[r2SCAN+rVV10] Se1 Sn2 Te2 in C2/m: net moment = 0.0 μB per atom
[r2SCAN meta-GGA] Ag2 Ni1 Ti4 in I4/mmm (remark: the magnetic order is undecided): net moment = 0.0 μB per atom
[r2SCAN meta-GGA] Fe5 Sb2 Si1 in I4/mcm (remark: the magnetic order is undecided): net moment = 0.0 μB per atom
[r2SCAN meta-GGA] Hf2 N3 Ta1 in P-3m1: net moment = 0.0 μB per atom
[r2SCAN meta-GGA] Ba6ScAl4IrO15 in Pc: net moment = 0.0 μB per atom
[r2SCAN meta-GGA] Cr2Te4O11 in P21: net moment = 0.0 μB per atom
[r2SCAN meta-GGA] Nd1 O3 Rh1 in Cmcm (remark: 4f moments left out): net moment = 0.0 μB per atom
[r2SCAN meta-GGA] Mo1 N2 Ti1 in Imm2: net moment = 0.0 μB per atom